With DFT-r2SCAN, we obtain for interstitial O at the asymmetric 35.4° grain boundary (1 -4 1)/(-11 -4 5) (Σ27) in bcc Mo (site ranked 46 of 87 from the most stable by a learned potential, 0.79 solute atoms per nm²) (remark: the solute changed the boundary's structure) a shortest O–Mo interatomic distance of 2.07 Å, a Q_Bader of solute O of -1.24 e and a Voronoi volume of the O solute of 11.6 Å³.